First-principles data

monoclinic HfO2 (P21/c), Lu on Hf's site next to Ta on Hf's site, charge 0 / DFT-r2SCAN (remark: such values missed their lab check) / O 1s BE shift vs. defect-free bulk in the initial-state approximation (single atom 2.9 Å from the defect centre, higher-valued of 2 environments at this distance): 0.30 eV / initial-state O 1s core-level binding energy shift relative to the pristine crystal for an atom 3.0 Å from the defect center: -0.11 eV / initial-state O 1s core-level binding energy shift relative to the pristine crystal for an atom 3.3 Å from the defect center: -0.27 eV / initial-state O 1s core-level binding energy shift relative to the pristine crystal for an atom 3.7 Å from the defect center: 0.23 eV / initial-state O 1s core-level binding energy shift relative to the pristine crystal for an atom 3.8 Å from the defect center: -0.23 eV / initial-state O 1s core-level binding energy shift relative to the pristine crystal for an atom 4.0 Å from the defect center: 0.32 eV